1. gas-phase reaction MoOF4 + SiH(NH2)3 → MoH(O)F3 + SiF(NH2)3, second reactant: a molecular model of a hydride on nitride; surface modeled: silicon nitride: r2SCAN-D4//ωB97X-D3(BJ) (remark: not checked against measurements) reaction enthalpy at 298 K -40.0 kJ/mol